compound	space group	system	method	cleaving energy [J m⁻²]
Zr2Sn3S5Se5	Cm	sheet, 1 layer	rVV10	0.35
NbZr₃S₈	R3̄m	2D slab, thickness 1 layer	rev-vdW-DF2	0.35